Relaxed structures from a DFT study of a neutral C atom on As's site in clean GaAs(001)-c(4×4)β, strained by +3.0% in its plane

They can include metastable forms and reference structures, such as a clean host or a free molecule. Learned potentials proposed many of the starting structures, and made any amorphous part.

A slab (As61CGa48H12, net moment 1 μB), relaxed in r2SCAN+rVV10 with the first 28 atoms held:
122
Lattice="11.6343 0 0 0 11.6343 0 0 0 32.5" pbc="T T F"
H 3.525 0.616 6
H 9.342 0.616 6
H 5.201 2.292 6
H 11.018 2.292 6
H 0.616 3.525 6
H 6.433 3.525 6
H 3.525 6.433 6
H 9.342 6.433 6
H 5.201 8.109 6
H 11.018 8.109 6
H 0.616 9.342 6
H 6.433 9.342 6
As 4.363 1.454 6.968
As 10.18 1.454 6.968
As 1.454 4.363 6.968
As 7.271 4.363 6.968
As 4.363 7.271 6.968
As 10.18 7.271 6.968
As 1.454 10.18 6.968
As 7.271 10.18 6.968
Ga 0 0 8.35
Ga 5.817 0 8.35
Ga 2.909 2.909 8.35
Ga 8.726 2.909 8.35
Ga 0 5.817 8.35
Ga 5.817 5.817 8.35
Ga 2.909 8.726 8.35
Ga 8.726 8.726 8.35
As 1.462 1.415 9.722
As 7.279 1.416 9.726
As 4.323 4.37 9.728
As 10.141 4.371 9.72
As 1.462 7.232 9.726
As 7.279 7.233 9.719
As 4.324 10.188 9.72
As 10.141 10.188 9.728
Ga 5.78 2.871 11.076
Ga 11.596 2.873 11.065
Ga 2.833 5.742 11.134
Ga 8.651 5.744 11.12
Ga 5.781 8.689 11.062
Ga 11.599 8.688 11.076
Ga 2.835 11.558 11.123
Ga 8.65 11.561 11.134
As 4.325 7.229 12.448
As 10.128 7.22 12.449
As 4.314 1.4 12.452
As 10.135 1.417 12.452
As 1.382 4.296 12.496
As 7.211 4.307 12.493
As 1.399 10.117 12.497
As 7.202 10.109 12.493
Ga 2.855 2.839 13.841
Ga 8.683 2.863 13.848
Ga 5.763 5.779 13.847
Ga 11.561 5.766 13.849
Ga 2.879 8.667 13.848
Ga 8.674 8.658 13.844
Ga 5.751 11.576 13.849
Ga 11.579 11.595 13.838
As 1.402 1.396 15.23
As 7.22 1.4 15.194
As 4.305 4.311 15.192
As 1.407 7.213 15.195
As 7.223 7.217 15.244
As 10.124 10.13 15.19
As 10.119 4.316 15.251
As 4.311 10.124 15.251
Ga 11.597 8.688 16.55
Ga 5.75 2.846 16.556
Ga 11.581 2.848 16.615
Ga 2.841 5.744 16.563
Ga 8.665 5.772 16.642
Ga 5.778 8.671 16.635
Ga 2.843 11.576 16.622
Ga 8.682 11.592 16.557
As 4.301 1.427 17.963
As 10.129 1.362 17.971
As 1.425 4.299 17.97
As 7.188 4.262 17.961
As 4.265 7.19 17.955
As 10.183 7.254 17.959
As 1.36 10.127 17.978
As 7.252 10.181 17.966
Ga 8.662 2.811 19.322
Ga 5.683 5.685 19.305
Ga 11.625 5.772 19.328
Ga 2.813 8.659 19.322
Ga 8.782 8.78 19.308
Ga 5.77 11.627 19.328
Ga 2.827 2.825 19.391
Ga 11.583 11.585 19.415
As 7.239 7.238 20.402
As 10.185 4.242 20.603
As 4.241 10.185 20.603
As 1.39 1.389 20.795
As 7.205 1.419 20.788
As 4.251 4.252 20.83
As 1.42 7.204 20.788
As 10.175 10.176 20.907
Ga 8.682 5.776 21.694
Ga 5.778 8.683 21.693
Ga 5.618 2.685 22.232
Ga 11.559 2.876 22.162
Ga 2.685 5.617 22.232
Ga 2.876 11.558 22.163
Ga 8.756 0.151 22.258
Ga 0.152 8.756 22.257
As 7.134 4.691 23.262
As 4.692 7.134 23.261
As 9.939 7.135 23.281
As 7.135 9.939 23.282
As 4.25 1.239 23.735
As 10.076 1.67 23.737
As 1.239 4.249 23.736
As 1.669 10.076 23.738
C 6.465 6.465 23.831
As 7.759 7.759 24.536
As 8.986 3.658 24.749
As 3.658 8.985 24.749
As 10.885 5.378 24.757
As 5.378 10.885 24.757

A slab (As61CGa48H12, net moment 1 μB), relaxed in r2SCAN+rVV10 with the first 28 atoms held:
122
Lattice="11.6343 0 0 0 11.6343 0 0 0 32.5" pbc="T T F"
H 3.525 0.616 6
H 9.342 0.616 6
H 5.201 2.292 6
H 11.018 2.292 6
H 0.616 3.525 6
H 6.433 3.525 6
H 3.525 6.433 6
H 9.342 6.433 6
H 5.201 8.109 6
H 11.018 8.109 6
H 0.616 9.342 6
H 6.433 9.342 6
As 4.363 1.454 6.968
As 10.18 1.454 6.968
As 1.454 4.363 6.968
As 7.271 4.363 6.968
As 4.363 7.271 6.968
As 10.18 7.271 6.968
As 1.454 10.18 6.968
As 7.271 10.18 6.968
Ga 0 0 8.35
Ga 5.817 0 8.35
Ga 2.909 2.909 8.35
Ga 8.726 2.909 8.35
Ga 0 5.817 8.35
Ga 5.817 5.817 8.35
Ga 2.909 8.726 8.35
Ga 8.726 8.726 8.35
As 1.462 1.416 9.723
As 7.279 1.415 9.725
As 4.324 4.37 9.729
As 10.141 4.371 9.719
As 1.462 7.232 9.726
As 7.279 7.233 9.72
As 4.324 10.188 9.719
As 10.141 10.188 9.729
Ga 5.782 2.869 11.076
Ga 11.596 2.874 11.066
Ga 2.832 5.743 11.134
Ga 8.652 5.743 11.119
Ga 5.78 8.689 11.063
Ga 11.6 8.688 11.076
Ga 2.835 11.558 11.123
Ga 8.65 11.563 11.134
As 4.322 7.23 12.449
As 10.129 7.219 12.448
As 4.316 1.399 12.451
As 10.133 1.419 12.452
As 1.381 4.297 12.497
As 7.216 4.303 12.492
As 1.399 10.116 12.496
As 7.201 10.112 12.493
Ga 2.857 2.839 13.837
Ga 5.764 5.775 13.838
Ga 8.675 8.66 13.839
Ga 11.578 11.596 13.835
Ga 8.686 2.863 13.857
Ga 11.559 5.766 13.853
Ga 2.875 8.668 13.853
Ga 5.75 11.576 13.854
As 1.403 1.396 15.223
As 7.219 1.4 15.201
As 4.308 4.31 15.186
As 1.401 7.214 15.201
As 7.221 7.215 15.229
As 10.125 10.132 15.187
As 10.123 4.318 15.264
As 4.308 10.125 15.258
Ga 5.748 2.848 16.56
Ga 11.598 2.847 16.621
Ga 2.847 5.744 16.557
Ga 8.656 5.782 16.639
Ga 5.778 8.656 16.625
Ga 11.59 8.692 16.556
Ga 2.836 11.582 16.625
Ga 8.683 11.587 16.559
As 4.293 1.432 17.969
As 10.137 1.361 17.967
As 1.453 4.296 17.976
As 7.177 4.277 17.961
As 4.266 7.182 17.954
As 10.164 7.267 17.962
As 1.362 10.126 17.983
As 7.252 10.16 17.954
Ga 8.674 2.834 19.294
Ga 5.655 5.668 19.329
Ga 11.628 5.78 19.291
Ga 2.825 8.658 19.322
Ga 8.765 8.783 19.341
Ga 5.754 11.592 19.295
Ga 2.859 2.843 19.434
Ga 11.578 11.578 19.418
As 7.189 7.239 20.426
As 10.203 4.267 20.571
As 4.251 10.173 20.62
As 7.205 1.397 20.694
As 1.397 1.38 20.791
As 1.407 7.204 20.756
As 4.278 4.26 20.925
As 10.163 10.195 20.934
Ga 8.672 5.804 21.657
Ga 5.757 8.66 21.764
Ga 11.589 2.882 22.136
Ga 8.736 0.239 22.236
Ga 5.701 2.605 22.227
Ga 0.168 8.751 22.239
Ga 2.875 11.553 22.17
Ga 2.606 5.634 22.264
As 7.447 4.369 23.225
As 9.945 7.136 23.257
As 4.493 7.233 23.285
As 7.149 9.99 23.259
As 4.278 1.223 23.73
As 1.595 10.132 23.735
As 9.909 1.927 23.753
As 1.179 4.236 23.773
C 9.177 3.738 23.854
As 10.483 5.041 24.583
As 6.395 6.286 24.679
As 8.122 8.128 24.664
As 3.567 9.031 24.778
As 5.377 10.878 24.772

A slab (As61CGa48H12, net moment 1 μB), relaxed in r2SCAN+rVV10 with the first 28 atoms held:
122
Lattice="11.6343 0 0 0 11.6343 0 0 0 32.5" pbc="T T F"
H 3.525 0.616 6
H 9.342 0.616 6
H 5.201 2.292 6
H 11.018 2.292 6
H 0.616 3.525 6
H 6.433 3.525 6
H 3.525 6.433 6
H 9.342 6.433 6
H 5.201 8.109 6
H 11.018 8.109 6
H 0.616 9.342 6
H 6.433 9.342 6
As 4.363 1.454 6.968
As 10.18 1.454 6.968
As 1.454 4.363 6.968
As 7.271 4.363 6.968
As 4.363 7.271 6.968
As 10.18 7.271 6.968
As 1.454 10.18 6.968
As 7.271 10.18 6.968
Ga 0 0 8.35
Ga 5.817 0 8.35
Ga 2.909 2.909 8.35
Ga 8.726 2.909 8.35
Ga 0 5.817 8.35
Ga 5.817 5.817 8.35
Ga 2.909 8.726 8.35
Ga 8.726 8.726 8.35
As 1.462 1.415 9.723
As 7.279 1.416 9.726
As 4.325 4.37 9.728
As 10.14 4.371 9.719
As 1.462 7.233 9.725
As 7.279 7.232 9.72
As 4.324 10.188 9.719
As 10.142 10.188 9.728
Ga 5.784 2.873 11.078
Ga 11.596 2.873 11.064
Ga 2.832 5.743 11.132
Ga 8.649 5.741 11.122
Ga 5.78 8.689 11.062
Ga 11.6 8.688 11.076
Ga 2.835 11.557 11.125
Ga 8.651 11.562 11.132
As 4.318 1.401 12.449
As 4.321 7.23 12.447
As 10.128 7.218 12.447
As 10.134 1.416 12.45
As 1.382 4.297 12.493
As 7.214 4.305 12.502
As 1.398 10.116 12.5
As 7.202 10.111 12.49
Ga 2.858 2.841 13.833
Ga 5.758 5.783 13.847
Ga 11.559 5.765 13.848
Ga 8.674 8.657 13.838
Ga 5.754 11.579 13.847
Ga 11.576 11.596 13.839
Ga 8.69 2.857 13.858
Ga 2.877 8.665 13.853
As 1.407 1.399 15.221
As 7.223 1.393 15.204
As 4.301 4.311 15.191
As 1.401 7.209 15.199
As 7.218 7.224 15.237
As 4.312 10.13 15.248
As 10.12 10.126 15.189
As 10.128 4.314 15.259
Ga 5.754 2.852 16.552
Ga 11.61 2.854 16.622
Ga 2.831 5.735 16.569
Ga 8.654 5.771 16.628
Ga 5.783 8.685 16.633
Ga 11.588 8.684 16.552
Ga 2.841 11.58 16.615
Ga 8.681 11.575 16.57
As 4.265 7.197 17.929
As 10.159 7.249 17.946
As 4.298 1.434 17.957
As 10.153 1.352 17.951
As 1.443 4.293 18.013
As 7.182 4.268 17.956
As 1.365 10.127 17.967
As 7.249 10.177 18
Ga 5.75 0.014 19.335
Ga 8.695 2.81 19.28
Ga 5.665 5.705 19.292
Ga 11.579 5.764 19.321
Ga 2.813 8.649 19.302
Ga 8.763 8.739 19.337
Ga 2.88 2.819 19.441
Ga 11.595 11.581 19.409
As 7.231 7.183 20.449
As 10.152 4.247 20.607
As 4.254 10.163 20.602
As 1.382 7.212 20.731
As 1.393 1.392 20.809
As 7.217 1.449 20.761
As 4.288 4.298 20.882
As 10.17 10.167 20.882
Ga 5.759 8.622 21.711
Ga 8.522 5.609 21.799
Ga 2.818 11.495 22.148
Ga 8.774 0.172 22.202
Ga 11.507 2.86 22.157
Ga 6.174 3.238 22.163
Ga 2.605 5.656 22.216
Ga 0.141 8.742 22.223
C 7.387 4.588 23.105
As 9.943 7.096 23.175
As 4.499 7.152 23.186
As 7.202 9.867 23.241
As 4.671 1.034 23.328
As 9.988 1.68 23.72
As 1.17 4.264 23.714
As 1.618 10.07 23.758
As 8.686 3.707 24.447
As 6.465 5.925 24.362
As 8.094 7.93 24.611
As 10.747 5.327 24.692
As 3.609 8.923 24.729
As 5.405 10.781 24.698

A slab (As61CGa48H12, net moment 1 μB), relaxed in r2SCAN+rVV10 with the first 28 atoms held:
122
Lattice="11.6343 0 0 0 11.6343 0 0 0 32.5" pbc="T T F"
H 3.525 0.616 6
H 9.342 0.616 6
H 5.201 2.292 6
H 11.018 2.292 6
H 0.616 3.525 6
H 6.433 3.525 6
H 3.525 6.433 6
H 9.342 6.433 6
H 5.201 8.109 6
H 11.018 8.109 6
H 0.616 9.342 6
H 6.433 9.342 6
As 4.363 1.454 6.968
As 10.18 1.454 6.968
As 1.454 4.363 6.968
As 7.271 4.363 6.968
As 4.363 7.271 6.968
As 10.18 7.271 6.968
As 1.454 10.18 6.968
As 7.271 10.18 6.968
Ga 0 0 8.35
Ga 5.817 0 8.35
Ga 2.909 2.909 8.35
Ga 8.726 2.909 8.35
Ga 0 5.817 8.35
Ga 5.817 5.817 8.35
Ga 2.909 8.726 8.35
Ga 8.726 8.726 8.35
As 1.463 1.416 9.723
As 7.279 1.415 9.725
As 4.324 4.369 9.729
As 10.141 4.372 9.72
As 1.462 7.233 9.726
As 7.28 7.233 9.72
As 4.324 10.188 9.719
As 10.142 10.188 9.728
Ga 5.781 2.868 11.077
Ga 11.597 2.874 11.065
Ga 2.832 5.744 11.133
Ga 8.651 5.743 11.122
Ga 5.781 8.69 11.063
Ga 11.6 8.689 11.076
Ga 2.837 11.559 11.124
Ga 8.652 11.562 11.133
As 4.322 7.231 12.448
As 4.317 1.397 12.457
As 10.136 1.417 12.451
As 1.382 4.298 12.496
As 7.212 4.303 12.492
As 10.13 7.221 12.45
As 1.4 10.119 12.496
As 7.203 10.112 12.493
Ga 2.855 2.841 13.839
Ga 5.76 5.775 13.839
Ga 8.675 8.662 13.842
Ga 11.581 11.598 13.838
Ga 8.684 2.859 13.851
Ga 11.562 5.768 13.853
Ga 2.877 8.671 13.851
Ga 5.755 11.573 13.857
As 1.402 1.4 15.229
As 7.225 1.398 15.206
As 4.304 4.312 15.191
As 1.405 7.219 15.2
As 7.221 7.212 15.228
As 10.127 10.134 15.19
As 10.117 4.317 15.253
As 4.314 10.12 15.259
Ga 5.751 2.851 16.557
Ga 11.584 2.853 16.617
Ga 2.841 5.747 16.563
Ga 8.656 5.775 16.633
Ga 5.778 8.646 16.631
Ga 11.591 8.692 16.556
Ga 2.85 11.587 16.621
Ga 8.691 11.588 16.569
As 4.304 1.44 17.968
As 10.136 1.373 17.981
As 1.418 4.317 17.971
As 7.183 4.275 17.964
As 4.28 7.159 17.971
As 10.163 7.254 17.955
As 1.373 10.132 17.969
As 7.258 10.147 17.952
Ga 8.664 2.841 19.32
Ga 11.594 5.778 19.328
Ga 2.824 8.648 19.3
Ga 8.764 8.752 19.331
Ga 5.78 11.595 19.288
Ga 2.835 2.866 19.39
Ga 5.68 5.652 19.362
Ga 11.608 11.597 19.408
As 7.222 7.213 20.475
As 10.167 4.267 20.633
As 4.251 10.176 20.572
As 7.216 1.387 20.729
As 1.41 1.431 20.777
As 1.401 7.222 20.752
As 4.249 4.223 20.923
As 10.183 10.18 20.865
Ga 5.773 8.696 21.728
Ga 8.634 5.748 21.793
Ga 2.929 0.007 22.134
Ga 8.789 0.17 22.203
Ga 5.485 2.393 22.183
Ga 11.562 2.886 22.16
Ga 2.635 5.675 22.241
Ga 0.181 8.812 22.211
C 4.569 0.796 22.994
As 7.185 10.024 23.221
As 7.209 4.428 23.281
As 9.972 7.183 23.257
As 4.453 7.338 23.262
As 10.157 1.588 23.721
As 1.216 4.292 23.732
As 1.59 10.254 23.69
As 5.236 11.279 24.351
As 6.31 6.358 24.673
As 8.116 8.163 24.67
As 3.6 9.235 24.688
As 9.046 3.57 24.759
As 10.877 5.4 24.768

A slab (As61CGa48H12), relaxed in r2SCAN+rVV10 with the first 28 atoms held:
122
Lattice="11.6343 0 0 0 11.6343 0 0 0 32.5" pbc="T T F"
H 3.525 0.616 6
H 9.342 0.616 6
H 5.201 2.292 6
H 11.018 2.292 6
H 0.616 3.525 6
H 6.433 3.525 6
H 3.525 6.433 6
H 9.342 6.433 6
H 5.201 8.109 6
H 11.018 8.109 6
H 0.616 9.342 6
H 6.433 9.342 6
As 4.363 1.454 6.968
As 10.18 1.454 6.968
As 1.454 4.363 6.968
As 7.271 4.363 6.968
As 4.363 7.271 6.968
As 10.18 7.271 6.968
As 1.454 10.18 6.968
As 7.271 10.18 6.968
Ga 0 0 8.35
Ga 5.817 0 8.35
Ga 2.909 2.909 8.35
Ga 8.726 2.909 8.35
Ga 0 5.817 8.35
Ga 5.817 5.817 8.35
Ga 2.909 8.726 8.35
Ga 8.726 8.726 8.35
As 1.46 1.417 9.725
As 7.279 1.416 9.723
As 4.326 4.37 9.725
As 10.142 4.369 9.721
As 1.461 7.234 9.723
As 7.277 7.234 9.727
As 4.325 10.187 9.721
As 10.142 10.187 9.725
Ga 5.785 2.874 11.073
Ga 11.597 2.876 11.072
Ga 2.838 5.748 11.128
Ga 8.658 5.744 11.127
Ga 5.779 8.694 11.074
Ga 11.599 8.689 11.073
Ga 2.84 11.562 11.125
Ga 8.652 11.562 11.128
As 4.322 1.408 12.448
As 10.133 1.413 12.449
As 1.391 4.305 12.492
As 7.216 4.299 12.496
As 4.316 7.232 12.453
As 10.139 7.222 12.453
As 1.396 10.116 12.491
As 7.205 10.122 12.496
Ga 2.865 2.85 13.834
Ga 5.768 5.784 13.84
Ga 8.676 8.661 13.839
Ga 11.58 11.595 13.834
Ga 8.685 2.848 13.858
Ga 11.582 5.775 13.858
Ga 2.863 8.67 13.858
Ga 5.76 11.597 13.858
As 1.408 1.402 15.206
As 7.224 1.403 15.238
As 4.313 4.318 15.19
As 10.132 4.312 15.227
As 1.407 7.22 15.238
As 7.224 7.22 15.223
As 4.307 10.137 15.227
As 10.125 10.13 15.19
Ga 5.759 2.888 16.587
Ga 11.598 2.853 16.593
Ga 2.882 5.754 16.592
Ga 8.678 5.762 16.607
Ga 5.767 8.684 16.601
Ga 11.563 8.691 16.587
Ga 2.848 11.592 16.599
Ga 8.687 11.559 16.592
As 4.305 1.434 17.945
As 10.142 1.378 17.945
As 1.433 4.303 17.951
As 7.198 4.334 17.975
As 4.337 7.199 17.969
As 10.11 7.247 17.969
As 1.377 10.14 17.951
As 7.246 10.109 17.975
Ga 8.681 2.853 19.273
Ga 11.592 5.768 19.273
Ga 2.854 8.677 19.273
Ga 5.768 11.596 19.274
Ga 2.881 2.878 19.372
Ga 5.961 5.963 19.42
Ga 8.485 8.484 19.421
Ga 11.567 11.568 19.373
C 7.224 7.222 20.406
As 10.097 4.35 20.588
As 4.351 10.096 20.586
As 1.406 1.406 20.716
As 7.225 1.406 20.672
As 1.407 7.222 20.672
As 4.342 4.342 20.769
As 10.105 10.105 20.769
Ga 8.434 6.013 21.46
Ga 6.015 8.434 21.46
Ga 8.783 0.129 22.116
Ga 5.668 2.686 22.114
Ga 11.544 2.906 22.059
Ga 2.685 5.665 22.115
Ga 0.128 8.78 22.114
Ga 2.905 11.543 22.057
As 7.267 4.527 23.07
As 9.92 7.18 23.07
As 4.529 7.264 23.07
As 7.184 9.918 23.07
As 4.323 1.207 23.605
As 10.13 1.603 23.609
As 1.21 4.319 23.61
As 1.608 10.125 23.605
As 6.311 6.31 24.55
As 9.02 3.601 24.567
As 10.847 5.429 24.57
As 8.139 8.136 24.551
As 3.604 9.017 24.569
As 5.431 10.845 24.568

A slab (As61CGa48H12, net moment 1 μB), relaxed in r2SCAN+rVV10 with the first 28 atoms held:
122
Lattice="11.6343 0 0 0 11.6343 0 0 0 32.5" pbc="T T F"
H 3.525 0.616 6
H 9.342 0.616 6
H 5.201 2.292 6
H 11.018 2.292 6
H 0.616 3.525 6
H 6.433 3.525 6
H 3.525 6.433 6
H 9.342 6.433 6
H 5.201 8.109 6
H 11.018 8.109 6
H 0.616 9.342 6
H 6.433 9.342 6
As 4.363 1.454 6.968
As 10.18 1.454 6.968
As 1.454 4.363 6.968
As 7.271 4.363 6.968
As 4.363 7.271 6.968
As 10.18 7.271 6.968
As 1.454 10.18 6.968
As 7.271 10.18 6.968
Ga 0 0 8.35
Ga 5.817 0 8.35
Ga 2.909 2.909 8.35
Ga 8.726 2.909 8.35
Ga 0 5.817 8.35
Ga 5.817 5.817 8.35
Ga 2.909 8.726 8.35
Ga 8.726 8.726 8.35
As 1.462 1.416 9.721
As 7.28 1.415 9.725
As 4.324 4.369 9.733
As 10.142 4.37 9.718
As 1.462 7.233 9.725
As 7.278 7.233 9.719
As 4.324 10.187 9.718
As 10.142 10.188 9.73
Ga 5.785 2.868 11.081
Ga 11.599 2.875 11.065
Ga 2.831 5.747 11.138
Ga 8.652 5.743 11.118
Ga 5.779 8.689 11.062
Ga 11.601 8.688 11.077
Ga 2.838 11.562 11.121
Ga 8.651 11.563 11.134
As 10.137 1.42 12.449
As 10.129 7.218 12.446
As 4.319 1.395 12.455
As 1.377 4.301 12.499
As 7.219 4.303 12.495
As 4.321 7.236 12.451
As 1.403 10.12 12.494
As 7.201 10.11 12.49
Ga 2.863 2.847 13.833
Ga 5.761 5.776 13.837
Ga 8.672 8.656 13.835
Ga 11.585 11.6 13.832
Ga 8.698 2.864 13.859
Ga 11.55 5.766 13.86
Ga 2.88 8.682 13.859
Ga 5.751 11.566 13.86
As 1.41 1.403 15.214
As 7.223 1.399 15.189
As 4.31 4.315 15.185
As 1.404 7.217 15.189
As 7.219 7.213 15.226
As 10.125 10.13 15.174
As 10.118 4.32 15.283
As 4.316 10.122 15.283
Ga 11.59 8.691 16.538
Ga 8.686 11.586 16.544
Ga 5.762 2.848 16.552
Ga 11.623 2.857 16.624
Ga 2.842 5.755 16.558
Ga 2.853 11.617 16.631
Ga 8.621 5.772 16.656
Ga 5.778 8.626 16.65
As 10.136 1.374 17.932
As 10.161 7.249 17.937
As 1.374 10.132 17.938
As 7.248 10.16 17.943
As 4.298 1.487 17.98
As 1.486 4.295 17.987
As 7.123 4.291 17.997
As 4.294 7.123 17.99
Ga 5.778 0.007 19.267
Ga 8.648 2.825 19.257
Ga 0.003 5.777 19.266
Ga 2.824 8.64 19.257
Ga 8.753 8.75 19.301
Ga 11.607 11.607 19.346
Ga 3.054 3.048 19.527
Ga 5.429 5.431 19.498
As 7.151 7.15 20.345
As 10.19 4.25 20.54
As 4.253 10.187 20.538
As 1.453 1.454 20.659
As 7.153 1.483 20.696
C 4.246 4.245 20.731
As 1.486 7.145 20.695
As 10.188 10.186 20.826
Ga 8.674 5.786 21.642
Ga 5.788 8.674 21.645
Ga 5.404 2.929 21.835
Ga 2.918 5.388 21.84
Ga 11.592 2.84 22.047
Ga 2.834 11.588 22.041
Ga 8.734 0.201 22.132
Ga 0.2 8.725 22.128
As 7.237 4.5 23.125
As 4.503 7.23 23.124
As 10.009 7.175 23.146
As 7.186 10.005 23.148
As 4.281 1.313 23.477
As 1.328 4.264 23.496
As 10.148 1.592 23.616
As 1.596 10.136 23.61
As 9.071 3.585 24.591
As 10.994 5.362 24.561
As 6.365 6.362 24.552
As 8.177 8.17 24.565
As 3.588 9.064 24.586
As 5.365 10.989 24.556

A slab (As61CGa48H12, net moment 0.8 μB), relaxed in r2SCAN+rVV10 with the first 28 atoms held:
122
Lattice="11.6343 0 0 0 11.6343 0 0 0 32.5" pbc="T T F"
H 3.525 0.616 6
H 9.342 0.616 6
H 5.201 2.292 6
H 11.018 2.292 6
H 0.616 3.525 6
H 6.433 3.525 6
H 3.525 6.433 6
H 9.342 6.433 6
H 5.201 8.109 6
H 11.018 8.109 6
H 0.616 9.342 6
H 6.433 9.342 6
As 4.363 1.454 6.968
As 10.18 1.454 6.968
As 1.454 4.363 6.968
As 7.271 4.363 6.968
As 4.363 7.271 6.968
As 10.18 7.271 6.968
As 1.454 10.18 6.968
As 7.271 10.18 6.968
Ga 0 0 8.35
Ga 5.817 0 8.35
Ga 2.909 2.909 8.35
Ga 8.726 2.909 8.35
Ga 0 5.817 8.35
Ga 5.817 5.817 8.35
Ga 2.909 8.726 8.35
Ga 8.726 8.726 8.35
As 1.462 1.416 9.723
As 7.279 1.417 9.723
As 4.324 4.369 9.725
As 10.141 4.37 9.726
As 1.461 7.233 9.723
As 7.278 7.233 9.72
As 4.325 10.187 9.722
As 10.143 10.187 9.725
Ga 5.784 2.873 11.074
Ga 11.601 2.871 11.073
Ga 2.833 5.744 11.128
Ga 8.651 5.748 11.128
Ga 5.783 8.689 11.067
Ga 11.599 8.688 11.074
Ga 2.837 11.562 11.126
Ga 8.654 11.565 11.128
As 4.322 1.406 12.45
As 4.319 7.227 12.444
As 10.137 1.41 12.453
As 1.391 4.299 12.497
As 7.207 4.306 12.497
As 10.13 7.229 12.454
As 1.396 10.114 12.493
As 7.208 10.117 12.487
Ga 2.873 2.848 13.845
Ga 8.692 2.865 13.847
Ga 5.749 5.777 13.849
Ga 11.561 5.765 13.847
Ga 2.875 8.666 13.845
Ga 8.68 8.678 13.849
Ga 5.76 11.582 13.845
Ga 11.578 11.585 13.845
As 1.411 1.396 15.205
As 7.229 1.403 15.195
As 4.306 4.317 15.226
As 10.123 4.319 15.243
As 1.404 7.212 15.195
As 7.217 7.224 15.212
As 4.316 10.125 15.23
As 10.124 10.135 15.226
Ga 11.603 2.843 16.595
Ga 5.79 2.856 16.574
Ga 2.809 5.746 16.596
Ga 8.649 5.787 16.613
Ga 5.779 8.668 16.608
Ga 11.59 8.657 16.574
Ga 2.855 11.581 16.593
Ga 8.691 11.627 16.596
As 4.309 1.432 17.933
As 4.283 7.193 17.942
As 1.374 10.132 17.939
As 7.249 10.158 17.948
As 10.141 1.43 17.989
As 1.378 4.3 17.994
As 7.245 4.273 17.974
As 10.168 7.196 17.969
Ga 5.797 0.011 19.282
Ga 5.7 5.676 19.287
Ga 2.8 8.643 19.282
Ga 8.77 8.74 19.287
Ga 2.835 2.831 19.353
Ga 8.915 3.071 19.427
Ga 11.37 5.529 19.427
Ga 11.609 11.609 19.354
As 7.294 7.148 20.441
C 10.131 4.311 20.482
As 7.295 1.478 20.636
As 1.33 7.148 20.636
As 4.241 10.201 20.564
As 1.326 1.482 20.735
As 4.268 4.254 20.808
As 10.188 10.174 20.809
Ga 8.906 5.537 21.489
Ga 5.79 8.654 21.637
Ga 11.276 3.169 21.732
Ga 8.773 0.174 22.112
Ga 5.708 2.642 22.119
Ga 2.633 5.669 22.111
Ga 0.168 8.735 22.119
Ga 2.816 11.625 22.091
As 7.342 4.442 23.08
As 10.002 7.1 23.079
As 4.475 7.254 23.143
As 7.189 9.968 23.145
As 10.214 1.688 23.438
As 1.121 4.229 23.44
As 4.32 1.221 23.623
As 1.587 10.123 23.625
As 6.368 6.269 24.491
As 8.175 8.074 24.491
As 9.073 3.525 24.62
As 10.918 5.37 24.622
As 3.569 9.04 24.638
As 5.402 10.875 24.639
